Cu in Fm-3m, Sc diffusion via vacancies, on Cu's site, paired with a vacancy of Cu
functional: optB86b-vdW on r²SCAN geometries
remark: not checked against measurements
migration barrier in all three dimensions: 0.65 eV
maximum saddle-point energy of the dopant-moving jumps, with the lowest dopant–vacancy pair as zero: 0.23 eV
solute–vacancy binding enthalpy at 0 K (positive when the pair is bound): 0.23 eV

HfZrO4 in Pc, S-on-O substitution, on the O site with 2 Hf + 2 Zr neighbours at a mean 2.19 Å, net spin 1 μB at charge +5 and 0 μB at charge +4, in a metastable form at charge +5
functional: DD-r²SCAN
remark: it has rearranged away from the named sites; one charge is never the lowest (negative U); an unsure charge correction; a lower structure may be missing; the host also self-traps holes; such barriers missed their lab check, and real ones can be far lower
classical activation energy for hole capture at charge +4, from the CC diagram: 0.07 eV
Marcus barrier for hole capture in charge state +4: 0.08 eV

scission of surface-bound Mo(PF3)6 into surface-bound Mo(PF3)5 and PF3 on Mo(110)
functional: harmonic transition-state theory on r²SCAN+rVV10//rev-vdW-DF2
remark: the same calculation in rev-vdW-DF2 missed its lab check on barriers; only an estimate, as no saddle converged; a reactant or product has no intact minimum; further bonds break past the saddle
log10 of the reaction probability per gas-surface collision at 300 °C: -7.9

(110) face of hydroxylated rutile SnO2 (terminal OH: 4.7 nm⁻², bridging OH: 4.7 nm⁻²) with 0.8 OH nm⁻² replaced by Br, reaction OH(surface) + HBr(g) → Br(surface) + H2O(g), 1.29 nm² cell
functional: rev-vdW-DF2//r²SCAN+rVV10
remark: not checked against measurements; sensitive to the slab's thickness
average ΔE of reaction over the coverage range from zero to the present coverage: -0.46 eV

SiO2 (amorphous, surface OH: 4.1 nm⁻²), gain peak (mostly the O-H stretch of OH bonded to Si) in the infrared difference spectrum (after less before, reacting groups only, field normal to the surface, 20 cm-1 line width) of the step O-H* + O-MoOCl3* → (O)2MoOCl2* + HCl (earlier: MoOCl4 binds at O-H and loses Cl as HCl), 1.5 nm² cell
functional: r²SCAN+rVV10
remark: not checked against measurements; one small patch, and a learned potential made the glass; the product may have lower forms
IR intensity increase ΔI per cell, as one line of the same peak height: 44 km/mol

post-reaction complex for the gas-phase ligand metathesis PtCl2(CO)2 + In(CH3)3 → Pt(CH3)Cl(CO)2 + In(CH3)2Cl, singlet
functional: PW6B95-D3(BJ)//ωB97X-D3(BJ)
remark: not checked against measurements
enthalpy relative to the separated reactants at 298 K: -162.0 kJ mol⁻¹

tetragonal MoSi2(110)/β-Si3N4(0001) coincidence interface with Si substituting for Mo, one antisite atom per 0.53 nm², matched at 3:1 surface cells, rotated by 29.9°, Si3N4 strained by 3.1% and 2.8%
functional: DFT (PBEsol)
remark: not checked against measurements; an idealized interface, with no sites tried inside the Si3N4; the two sides sheared, so it depends on the coverage
E_seg at the most stable segregation site, relative to a substitutional site in bulk MoSi2 (negative if bound): -3.83 eV

amorphous GaZnO_x (Ga/Zn = 2/1), O atom (bonded to 2 Ga and 1 Zn; 3.08 Å from the defect) at interstitial H (charge +1; as a hydroxyl; nearest metals Ga at 2.5 Å, Zn at 2.6 Å, Ga at 3.2 Å, Zn at 3.3 Å and Ga at 3.3 Å)
functional: DFT (r2SCAN)
remark: not checked against measurements; a learned potential made the glass; includes a lasting rearrangement of the glass; without the cell's charged background, about 0.2 eV higher per unit of positive charge; with the core hole its sign may differ
initial-state O 1s core-level binding energy shift relative to the O average in the defect-free film: 0.64 eV
initial-state O 1s core-level shift (CLS) from the same atom's binding energy in the pristine structure: 0.22 eV

t-phase HfO2 (P42/nmc) with 6.25% Ba (cation-site basis) and 3.12% compensating O vacancies (O-site basis), clamped to the polar phase's (001) plane at +2% biaxial strain, in its own lowest orientation, one quasi-random Hf30Ba2O62 cell
functional: HSE06 on r²SCAN+rVV10 geometries
remark: not checked against measurements; the tetragonal cell is distorted, and is tetragonal only on average
E_HOMO − E_HOMO(polar Pca2_1 film), anion-aligned: -0.09 eV
CBM relative to the polar Pca21 film's CBM, anion-aligned: 0.41 eV

Ru in P6_3/mmc, pair of carbon and oxygen interstitials, 96-site supercell
functional: PBEsol on rescaled r²SCAN geometries
remark: not checked against measurements; may not be converged with the cell's size
E_bind for the most energetically favourable geometry found (positive if bound): 0.021 eV

amorphous InGaO_x (In/Ga = 3/1), H atom (neighbours In at 1.87 Å (which has 4 O), In at 2.03 Å (5 O); nearest O at 2.46 and 2.52 Å) at interstitial H (charge -1; as H on metal; nearest metals In at 1.9 Å, In at 2.0 Å, Ga at 2.7 Å, In at 3.2 Å and In at 3.2 Å)
functional: DFT (r2SCAN)
remark: such values missed their lab check, which had only other elements; a learned potential made the glass; usually not the lowest form at this charge; includes a lasting rearrangement of the glass
nuclear quadrupole coupling constant C_Q of ²H: 0.039 MHz
η (EFG): 0.52

ferroelectric orthorhombic HfO2, Si-on-Hf substitution paired with a Ta-on-Hf substitution, charge -2, spin 1/2, about C1 symmetry, nucleus: Hf with 7 O at 2.03 to 2.25 Å, 3.48 Å from the atom with the most spin
functional: PBEsol on HSE06 geometries
remark: the electron may be partly the host's own
net spin within the atom's Voronoi cell: 0.003 electrons

cubic BN, B on the N site, net spin 2 μB at charge 0 and 1 μB at charge -1
functional: DD-r²SCAN
remark: the spin is unsure
offset ΔQ of the potential energy curve minima for charge states 0 and -1: 0.67 amu^½ Å
largest shift in atomic position between the relaxed 0 and -1 charge states: 0.10 angstrom

monoclinic ZrO2 in P21/c, Ge on Zr's site next to Si on Zr's site, charge 0
functional: DFT (r2SCAN)
remark: such values missed their lab check
initial-state O 1s core-level binding energy shift relative to the pristine crystal for an atom 4.5 Å from the defect center: -0.53 eV

amorphous InZnO_x (In/Zn = 1/3), In atom (bonded to 6 O; 3.16 Å from the defect) at an O vacancy with one H 3.5 Å away (charge -1; as H on metal; the missing O was bonded to 1 In and 3 Zn; the metals nearest to the vacant site are Zn at 1.5 Å, Zn at 2.0 Å, Zn at 2.1 Å, In at 2.1 Å and In at 3.5 Å)
functional: HSE06 on r²SCAN geometries
remark: such values missed their lab check, which had only other elements; a learned potential made the glass; it may ionize in a larger cell; metals trap two of the electrons, and in HSE06 such forms are almost never as stable as charge +1
¹¹⁵In NMR quadrupolar coupling parameter C_Q: -359 MHz

inward carbon diffusion at ScSi(010) (Sc-terminated), axes c < a < b, 1.7 C atoms/nm², from its most stable site on the surface to that up to 2.15 Å deep
functional: BEEF-vdW on rescaled rev-vdW-DF2 geometries
remark: not checked against measurements; run without spin, though it may be magnetic
effective barrier for the overall process, ZPE not included: 0.74 eV

diamond cubic Si in Fd-3m, substitutional Ge atom paired with a substitutional Se atom, net spin 0 μB at charge +2 and 1 μB at charge +1
functional: HISS
offset ΔQ of the potential energy curve minima for charge states +2 and +1: 0.68 amu^½ Å
largest shift in atomic position between the relaxed +2 and +1 charge states: 0.06 angstrom

Zr at the Σ5 (210)[001] symmetric tilt grain boundary in fcc Rh, one solute atom per 0.81 nm²
functional: DFT (r2SCAN)
remark: this method missed its lab check
impurity segregation energy from substitutional solution in bulk rhodium, energetically most favourable site (negative if bound): -0.63 eV

zinc-blende SiC, Cu-on-C substitution, neutral, 3 unpaired electrons, 1e20 defects/cm³
functional: HSE06 (partly with r²SCAN force constants) + T-matrix and Boltzmann transport
remark: the same calculation in r2SCAN missed its lab check; leaves out scattering by the defect's spin or reorientation; from a small supercell, whose images affect the defect strongly
mean phonon-defect scattering rate τ⁻¹ at 2 THz from the force-constant perturbation V_K alone: 0.23 ns⁻¹
mean phonon-defect scattering rate τ⁻¹ at 3 THz from the force-constant perturbation V_K alone: 1.4 ns⁻¹
mean phonon-defect scattering rate τ⁻¹ at 4 THz from the force-constant perturbation V_K alone: 7.2 ns⁻¹
mean phonon-defect scattering rate τ⁻¹ at 6 THz from the force-constant perturbation V_K alone: 300 ns⁻¹
mean phonon-defect scattering rate τ⁻¹ at 8 THz from the force-constant perturbation V_K alone: 120 ns⁻¹
mean phonon-defect scattering rate τ⁻¹ at 12 THz from the force-constant perturbation V_K alone: 110 ns⁻¹

wurtzite AlN, Re-on-Al substitution, charge +3, spin 1/2, about Cs symmetry, nucleus: Al with 4 N at 1.85 to 1.99 Å, 3.13 Å from the atom with the most spin
functional: r²SCAN on HSE06 geometries
remark: the isotropic part lacks core polarization
isotropic hyperfine parameter a for ²⁷Al: 30.5 MHz
²⁷Al dipolar hyperfine coupling b (A_∥ = a_iso + 2b): 2.98 MHz

unmodified aluminum (111), ordered monolayer of the thiol C11H24S (R-SH → RS* + ½ H2, R = undecyl), 3.63 molecules per nm², 1 per cell
functional: rev-vdW-DF2
remark: this kind of calculation missed its lab check; such tilts were far too large
cant angle of the chains from the surface normal: 49 deg

amorphous In-Ga-Zn oxide (In:Ga:Zn = 2:2:1), O atom (of a hydroxyl; neighbours Ga at 1.93 Å (which has 4 O), Zn at 2.05 Å (4 O), In at 2.24 Å (6 O); H at 0.980 Å; 0.98 Å from the defect) at interstitial H (charge +1; as a hydroxyl; nearest metals Ga at 2.4 Å, Zn at 2.6 Å, In at 2.7 Å, Ga at 2.8 Å and In at 2.9 Å), 1 eV broadening, energy scale calibrated to ZnO's measured peak
functional: r²SCAN with a full core hole
remark: such values missed their lab check; a learned potential made the glass
oxygen K-edge XAS onset (0.25 Mb cross-section threshold): 534.47 eV
normalized first moment of the O K-edge XAS spectrum over 528–548 eV: 539.52 eV
O K-edge absorption peak energy (single peak): 538.2 eV

reaction Al(iPr-amd)(CH3)2* → Al(CH3)2* + iPr-amd* on Co(0001), iPr-amd: N,N'-diisopropylacetamidinate
functional: harmonic transition-state theory on optB88-vdW//rev-vdW-DF2
remark: the same calculation in rev-vdW-DF2 missed its lab check on barriers; the barrier may be far too high, as the path may not begin at the reactant's lowest pose; only an estimate, as no saddle converged
log10(k_1/s⁻¹), forward step, T = 200 °C: -4.2
log10(k_1/s⁻¹), forward step, T = 300 °C: -1.7
log10(k_1/s⁻¹), forward step, T = 400 °C: 0.0
300 °C reverse rate constant per site at unit coverages, log10(k/s⁻¹): -0.6
log10 of the reaction probability per gas-surface collision at 300 °C: -9.3

ZrO2:(La,Mo) in the polar Pca2₁ phase, on 12.5% and 6.25% of cation sites respectively, stress-free, one quasi-random Zr26La4Mo2O64 cell, uniform polarization reversal through the tetragonal structure
functional: HSE06 on r²SCAN+rVV10 geometries
remark: the tetragonal structure is distorted
calculated band gap (at the transition state): 3.3 eV